DFT results

[r2SCAN (Freysoldt)] threefold vacancy beside Al in polar HfO2 at Δμ(O) = −3 eV (remark: Fermi level 2 eV below the conduction edge): formation energy (E_form) = 3.28 eV